Computed values

compound  case  method  remark  ν_anh (Morse estimate) [cm⁻¹]
hydroxylated α-cristobalite SiO2(101) (single silanols, 4.9 OH/nm²)  band of the O-H stretch of weakly hydrogen-bonded OH bonded to Hf and Si (one mode per cell) at the reacting site after the step Ga-O-H* + HfCl4 → Ga-O-HfCl3* + HCl (earlier: GaMe3 binds at O-H and loses Me as CH4, then H2O replaces the grafted group's Me with OH, releasing CH4 (twice)), 1.6 nm² supercell  r²SCAN+rVV10  such values missed their lab check in r2SCAN+rVV10; the product may have lower forms; rough for a hydrogen-bonded group  3321